1. Ti2Ni2AlP (R3m): DFT-r2SCAN energy of formation -0.75 eV/atom